Simulation summary

Task: estimate the r2SCAN+rVV10 result for a shorted capacitor of polar (Pca21) Hf0.5Zr0.5O2 (001) between RuAl(110) electrodes (8 cation planes thick, ordered alloy, CsCl-type RuAl strained to fit the film, abrupt single-domain model, polarization counted from cubic fluorite, with 1/2 O added and 1/2 H added for each outermost cation at its top interface, polarized away from the top interface) (remark: not checked against measurements).
Answer: shift of the top interface's electron barrier from the stoichiometric interface's -0.02 eV

Task: estimate the r2SCAN+rVV10 result for a shorted capacitor of polar (Pca21) Hf0.5Zr0.5O2 (111) between Rh(111) electrodes (6 cation planes thick, ordered alloy, fcc Rh strained to fit the film, abrupt single-domain model, polarization counted from cubic fluorite, with 1/2 N added for each outermost cation at its top interface, polarized toward the top interface) (remark: not checked against measurements).
Answer: shift of the top interface's electron barrier from the stoichiometric interface's 0.19 eV

Q: What does RPBE on r2SCAN+rVV10 geometries give for a ferroelectric Pca2_1 Hf0.5Zr0.5O2(001) film sandwiched between W(110) electrodes under short-circuit conditions (8 cation planes thick, ordered alloy, bcc W strained to fit the film, single domain, polarization counted from cubic fluorite, with Sn in place of all the outermost cations at its top interface, polarized toward the top interface) (remark: not checked against measurements; an interface reacted)?
A: The shift of the top interface's electron barrier from the stoichiometric interface's is 0.41 eV.

Task: estimate the PBEsol on r2SCAN+rVV10 geometries result for a shorted capacitor of polar (Pca21) Hf0.5Zr0.5O2 (001) between Mo(110) electrodes (8 cation planes thick, ordered alloy, bcc Mo strained to fit the film, abrupt single-domain model, polarization counted from cubic fluorite, with 1/2 N added for each outermost cation at its top interface, polarized toward the top interface) (remark: not checked against measurements).
Answer: shift of the top interface's electron barrier from the stoichiometric interface's 0.21 eV

Q: What does RPBE on r2SCAN+rVV10 geometries give for the short-circuited TiN(111)/Pca2_1-Hf0.5Zr0.5O2(001)/TiN(111) heterostructure with each electrode terminated by its N plane (8 cation planes thick, ordered alloy, rock-salt TiN strained to fit the film, abrupt single-domain model, polarization counted from cubic fluorite, with 1 O added for each outermost cation at its top interface, polarized toward the top interface) (remark: not checked against measurements; an electrode reconstructed; an electrode reconstructed in the reference capacitor)?
A: The shift of the top interface's electron barrier from the stoichiometric interface's is -1.86 eV.

Task: estimate the RPBE on r2SCAN+rVV10 geometries result for the short-circuited Pt/o-Hf0.5Zr0.5O2/Pt heterostructure (polar Pca2_1 phase, all layers (111)-oriented) (6 cation planes thick, ordered alloy, fcc Pt strained to fit the film, abrupt single-domain model, polarization counted from cubic fluorite, with 1/2 O added and 1/2 H added for each outermost cation at its top interface, polarized toward the top interface) (remark: not checked against measurements; an electrode reconstructed; an electrode reconstructed in the reference capacitor).
Answer: shift of the top interface's electron barrier from the stoichiometric interface's 0.33 eV

Task: estimate the TASK on r2SCAN+rVV10 geometries result for the short-circuited TiN(111)/Pca2_1-ZrO2(001)/TiN(111) heterostructure with each electrode terminated by its Ti plane (8 cation planes thick, rock-salt TiN strained to fit the film, abrupt single-domain model, polarization counted from cubic fluorite, with 1/2 O removed and 1/2 F added for each outermost cation at its top interface, polarized away from the top interface) (remark: not checked against measurements; a band edge is near the Fermi level in r2SCAN+rVV10, so carriers may spill into the film; electrons in the film probably pin an interface's barrier; a band edge is near the Fermi level in r2SCAN+rVV10, so carriers may spill into the film in the reference capacitor; electrons in the film probably pin an interface's barrier in the reference capacitor).
Answer: shift of the top interface's electron barrier from the stoichiometric interface's -0.06 eV